Computed values

FeMo₂₀Si₄₂ (space group Immm) / r²SCAN / net magnetization: 0.00 μB/atom
NaTi2TaN4 (space group R3m) / r²SCAN / net magnetization: 0.00 μB/atom
O₈RbSbTa₂ (space group P2/c) / r²SCAN+rVV10 / net magnetization: 0.00 μB/atom
AlHO₄Si (space group P2/m) / r²SCAN / net magnetization: 0.00 μB/atom